Calculated properties

F-transfer step from adsorbed PF2 to the Mo(110) surface, PF2* → PF* + F*
functional: rev-vdW-DF2
length of the breaking P-F bond in the transition state: 1.90 Å
magnitude of the imaginary frequency at the transition state in the rigid-slab approximation: 120 1/cm
total net Bader charge of the adsorbed species in the TS geometry: -0.90 e
zero-point energy contribution to the forward activation barrier: -0.02 eV

loss of one F atom from adsorbed PF2 to the Al/Ni-terminated NiAl(110) surface, leaving PF* and F*
functional: rev-vdW-DF2
length of the breaking P-F bond in the transition state: 1.72 Å
magnitude of the imaginary frequency at the transition state in the rigid-slab approximation: 60 1/cm
total net Bader charge of the adsorbed species in the TS geometry: -0.71 e
zero-point energy contribution to the forward activation barrier: -0.01 eV